First-principles data

At the HSEsol level, ordered Ge0.75Si0.25O2 (Cmmm) shows a formation energy per atom of -2.08 eV per atom.

According to r2SCAN, Ba4Y2Ti4O15 (R3) has a formation energy per atom of -3.46 eV per atom.